DFT results

GaN, platinum interstitial defect (Pt_i), charge +3, spin 1/2, about C1 symmetry, nucleus: Ga with 4 N at 1.82 to 2.08 Å and 1 Pt at 2.40 Å, 2.4 Å from the atom with the most spin by DD-PBE0 on HSE06 geometries (remark: this charge is never the stable one) → quadrupole coupling eQVzz/h of ⁶⁹Ga -60.1 MHz, net spin on the atom (in its Voronoi cell) -0.004 electrons